Formula, Space group, System, Method, Result
Ga₃Li, "Pm3̄m, no. 221", "(111) surface, t_film = 9.3 Å", SCAN, work function φ 4.14 eV
ordered LiTa₀.₅Nb₀.₅O₃, "R3, no. 146", "neutral oxygen vacancy (site 1 of 2), simulation box of 40 atoms", PBEsol, average outward movement of the atoms coordinating the defect site 0.054 Å; maximum displacement of a host atom from its unrelaxed position 0.128 Å
ordered Si₀.₆₂₅Ge₀.₃₇₅, "P4̄3m, no. 215", -, GFN1-xTB (tight binding), bulk modulus 79 GPa
Zn₄ScNaN₄, "P2/m, no. 10", "(100) surface, t_film = 17.3 Å", PBEsol, average nearest-neighbour interatomic distance 2.052 Å; vertical distance between the film's topmost and bottommost nuclei 15.69 Å; shortest interatomic distance 1.934 Å
NiPt₂Co, "Pmmm, no. 47", -, PBEsol, D(E) averaged from about 0.2 eV below to about 0.2 eV above EF 1.200 states/eV per atom; mean Fermi speed 3.077 10⁵ m/s; degree of spin polarisation around EF -55.37 %; largest single-site spin moment (m_max) 1.957 Bohr magnetons
Ca2OsH6, Fm-3m, -, PET-MAD-S 1.6 (machine-learned potential), cell volume per atom 10.4 Å^3/atom
SnPbSTe, "Pmmn, no. 59", "(100) surface, t_film = 6.5 Å", PBE, work function φ 4.00 eV
Mg₄OF₆, "P4₂/nmc, no. 137", -, HSE06, computed bandgap energy 7.31 eV